Simulation summary

formula  space group  functional  result  measured
PtInSn  P4/mbm  r2SCAN meta-GGA  bulk modulus 112 GPa  -
anatase-type zirconium(IV) oxide  -  r2SCAN meta-GGA  mean surface energy of the equilibrium morphology 1.02 J/m^2; percentage of total facet area from the dominant form in the equilibrium morphology 84 %; flatness of the Wulff polyhedron 1; elongation of the Wulff shape 1.28; sphericity Ψ of the equilibrium particle shape 0.87; formation energy of a 5 nm nanoparticle -3.568 eV/atom  ZrO2 (monoclinic, P21/c): mean surface energy 3.4 J/m² (surface enthalpy, anhydrous surface, averaged over facets, calorimetry on nanoparticles)
TaPd17Zn7Al7  F-43m  r2SCAN meta-GGA  volume 14.3 Å³/atom  -
Rb2CaHgF6  R3  r2SCAN meta-GGA  energy gain upon hole self-trapping 1.56 eV; self-trapped hole (STH) level above Ev 3.36 eV  -